Calculated properties

polar orthorhombic (Pca21) ZrO2 with Eu on 12.5% of the cation sites and compensating vacancies on 3.12% of the O sites, stress-free, one quasi-random Zr28Eu4O62 cell, single domain, axis 1 the long one and 3 along the polarization as counted from fluorite | r2SCAN+rVV10 (remark: not checked against measurements; a more distorted form of the stress-free polar phase is lower; functionals disagree widely) | piezoelectric coefficient d33 -2.5 pm/V | effective piezoelectric coefficient d33,f of a clamped film along c -2.91 pm/V
ferroelectric orthorhombic HfO2 (space group Pca21) with 3.12% of the anion sites occupied by N and 3.12% by H, stress-free, Hf32O60N2H2 cell, single domain, axis 1 the long one and 3 along the polarization as counted from fluorite | DFT-PBEsol (remark: not checked against measurements) | piezoelectric coefficient d33 -1.2 pm/V | piezoelectric coefficient d31 -2.4 pm/V | piezoelectric coefficient d32 -2.0 pm/V | piezoelectric coefficient d15 -2.5 pm/V | piezoelectric coefficient d24 7.0 pm/V | effective piezoelectric coefficient d33,f of a clamped film along c -2.62 pm/V
wurtzite GaN with Fe on 4.17% of the cation sites, stress-free, one quasi-random Ga46Fe2N48 cell, single domain | DFT-r2SCAN (remark: the same calculation in r2SCAN+rVV10 missed its lab check) | piezoelectric coefficient d33 2.5 pm/V | piezoelectric coefficient d31 -1.3 pm/V | piezoelectric coefficient d15 -2.8 pm/V | effective piezoelectric coefficient d33,f of a clamped film along c 1.84 pm/V
polar orthorhombic (space group No. 29) Hf0.5Zr0.5O2 co-substituted with Gd (6.25% of cation sites) and Ti (3.12% of cation sites) plus compensating O-site vacancies (1.56% of O sites), stress-free, one quasi-random Zr15Hf14Gd2TiO63 cell, single domain, axis 1 the long one and 3 along the polarization as counted from fluorite | DFT-PBEsol (remark: not checked against measurements; uncertain, as one strain is very soft; functionals disagree widely) | piezoelectric coefficient d33 -1.6 pm/V
wurtzite ZnS with Cd on 50% of the cation sites, stress-free, one quasi-random Zn24Cd24S48 cell, single domain | DFT-HSE06 (remark: not checked against measurements; uncertain, as one strain is very soft) | piezoelectric coefficient d33 4.4 pm/V | piezoelectric coefficient d31 -2.4 pm/V | piezoelectric coefficient d15 -6.3 pm/V
vacancy-compensated Sr-doped Pca2₁ Hf0.25Zr0.75O2, Sr on 6.25% of cation sites and vacancies on 3.12% of O sites, stress-free, one quasi-random Zr23Hf7Sr2O62 cell, single domain, axis 1 the long one and 3 along the polarization as counted from fluorite | r2SCAN+rVV10 (remark: not checked against measurements) | piezoelectric coefficient d33 -2.8 pm/V | piezoelectric coefficient d31 -0.9 pm/V | piezoelectric coefficient d32 -4.6 pm/V | piezoelectric coefficient d15 -4.0 pm/V | piezoelectric coefficient d24 6.3 pm/V | effective piezoelectric coefficient d33,f of a clamped film along c -4.57 pm/V
polar orthorhombic (Pca21) HfO2 with Si on 3.12% of the cation sites and Ce on 3.12% of the cation sites, stress-free, one quasi-random Hf30SiCeO64 cell, single domain, axis 1 the long one and 3 along the polarization as counted from fluorite | DFT-PBEsol (remark: not checked against measurements; uncertain, as one strain is very soft) | piezoelectric coefficient d33 -2.2 pm/V | piezoelectric coefficient d31 -4.2 pm/V | piezoelectric coefficient d32 -1.7 pm/V | piezoelectric coefficient d15 -4.4 pm/V | piezoelectric coefficient d24 8.8 pm/V
Sc/P co-substituted Pca2₁ HfO2 (Sc on 3.12% of cation sites, P on 3.12% of cation sites), stress-free, one quasi-random Hf30ScPO64 cell, single domain, axis 1 the long one and 3 along the polarization as counted from fluorite | DFT-PBEsol (remark: not checked against measurements) | piezoelectric coefficient d33 -1.3 pm/V | piezoelectric coefficient d31 -3.7 pm/V | piezoelectric coefficient d32 -2.2 pm/V | piezoelectric coefficient d15 -2.8 pm/V | piezoelectric coefficient d24 7.9 pm/V | effective piezoelectric coefficient d33,f of a clamped film along c -3.26 pm/V
Al- and Cl-doped o-ZrO2 (Pca2₁), Al on 6.25% of cation sites and Cl on 3.12% of anion sites, stress-free, one quasi-random Zr30Al2O62Cl2 cell, single domain, axis 1 the long one and 3 along the polarization as counted from fluorite | DFT (LDA) (remark: not checked against measurements; uncertain, as one strain is very soft) | piezoelectric coefficient d33 -3.6 pm/V | piezoelectric coefficient d31 -3.0 pm/V | piezoelectric coefficient d32 -3.7 pm/V | piezoelectric coefficient d15 -4.2 pm/V | piezoelectric coefficient d24 8.3 pm/V